Computed values

Crystal & Space group & Method & Result & experiment \\
\hline
C8H20AlNO & P-1 & r2SCAN+rVV10 & second-order elastic constant C$_{45}$ 0.7 GPa; second-order elastic constant C$_{46}$ -1.6 GPa; second-order elastic constant C$_{56}$ 1.3 GPa & - \\
Sc2MgPt2 & P4/mbm & r²SCAN & mean Sc Bader volume 10.9 Å3; mean Mg Bader volume 8.9 Å3; mean Pt Bader volume 32.3 Å3 & - \\
Cu$_{3}$Zn$_{7}$ & C2/m, no. 12 & r²SCAN & CIELAB lightness 89; redness (a*) 0.00; CIELAB b* 1; C*$_{ab}$ 1 & - \\
Ir2In2B & Immm & r²SCAN & Ir–B nearest-neighbor distance 2.12 Å; Ir–In nearest-neighbor distance 2.83 Å & - \\
Pb$_{2}$MgSnS$_{5}$ & Cmc2$_{1}$, no. 36 & r2SCAN+rVV10 & computed direct band gap with SOC 0.96 eV & - \\
Mg$_{2}$In$_{5}$ & P4/mbm, no. 127 & r²SCAN & Mg–In nearest-neighbor distance 3.06 Å & - \\
Lu$_{5}$Pd$_{2}$Sb & I4/mcm, no. 140 & r²SCAN & D(E$_{F}$) with spin-orbit interaction 0.44 per eV per atom & - \\
Y2PtGe3 & Fmmm & r²SCAN & interband imaginary permittivity ε″ at 3 eV 14; interband imaginary permittivity ε″ at 5 eV 8.0 & - \\
Hf$_{2}$CrAl$_{3}$ & R$\bar{3}$m, no. 166 & r²SCAN & Hf-projected spin moment magnitude from a calculation with spin-orbit coupling 0.40 Bohr magnetons; Cr-projected spin moment magnitude from a calculation with spin-orbit coupling 2.84 Bohr magnetons & - \\
CaBi$_{2}$O$_{4}$ & Imma, no. 74 & r²SCAN & bulk modulus 110 GPa & - \\
wurtzite MnO & - & r2SCAN+U & band gap pressure coefficient -2.3 meV/GPa; computed band-gap deformation potential dE_g/d ln V 0.27 eV; computed hydrostatic deformation potential of the lowest direct gap (dE/d ln V) 0.31 eV; slope of ln(magnetic moment) vs. ln(volume) 0.16; inverse volume compressibility 116 GPa & MnO (Fm-3m): bulk modulus = 154 GPa (polycrystal, 298 K) \\
Ti$_{4}$CP$_{2}$ & Pbam, no. 55 & r²SCAN & interband imaginary permittivity ε″ at 0.5 eV 55; interband imaginary permittivity ε″ at 0.75 eV 44; interband imaginary permittivity ε″ at 1 eV 36; interband imaginary permittivity ε″ at 1.25 eV 24; interband imaginary permittivity ε″ at 1.5 eV 20; interband imaginary permittivity ε″ at 2 eV 13 & - \\